Calculated properties

formula, functional, remark, nearest-neighbor Cu distance at the step foot [angstrom], adatom Bader charge at the step's foot [e], absolute Hirshfeld spin magnetic moment at the base of the step [μ_B]
isolated Mo adatom at the B-type step (triangular microfacet) on Cu(111), r2SCAN+rVV10, "the adatom is metastable, as it's lower once it enters or rearranges the surface", 2.59, 0.45, 3.74